Computed values

Experimentally, unstrained HfN (Fm-3m) has a band gap of 0 eV (a metal, no gap). When rock-salt HfN in Fm-3m (-0.5% biaxial strain in the (001) plane) is calculated with LDA+SOC, the computed E_g is 0.00 eV.